| crystal | case | method | remark | result |
|---|---|---|---|---|
| hydroxylated α-phase Al<sub>2</sub>O<sub>3</sub>(0001) at 15.3 bridging OH per nm² | reaction O-H* + As(NMe2)3 → O-As(NMe2)2* + HNMe2 (first ligand exchange), in-plane supercell area of 1.37 nm² | HSE06-D3(BJ)//r²SCAN+rVV10 | - | theoretical electronic gap of the thin slab model with its surface states prior to the reaction step 5.60 eV; ε<sub>HOMO</sub> of the starting slab relative to the vacuum level -6.36 eV; position of the initial slab's lowest empty electronic state relative to E<sub>vac</sub> -0.76 eV; theoretical E<sub>LUMO</sub> − E<sub>HOMO</sub> of the thin slab in the TS configuration (surface states counted) 4.27 eV; theoretical thin-slab band gap with surface states for the product surface after any gaseous product has desorbed 4.97 eV; top of the slab's occupied states referenced to vacuum after the step once any gaseous product has left -5.67 eV |
| one chlorine atom introduced into the amorphous W<sub>64</sub>B<sub>20</sub>N<sub>16</sub> structure | in one cell, at the highest saddle of the easiest endless path, with nearby atoms W 2.22, W 2.27, W 2.28, W 2.42, W 2.62 Å away, without zero-point energy | PBEsol on rescaled r²SCAN geometries | not checked against measurements; for H in metallic glasses such barriers are mostly above the measured ones; a learned potential made the glass | permeation activation energy E<sub>P</sub> per atom with respect to Cl<sub>2</sub> gas 4.14 eV |